Computed values

| crystal | symmetry | system | theory | calculated energy band gap [eV] |
|---|---|---|---|---|
| Ga₃AsSb₂ | P3m1 | at 8 GPa | HSE06 hybrid DFT | 0.35 |
| ThRb₂Br₂I₄ | C2/m | - | HSE06 hybrid DFT | 4.09 |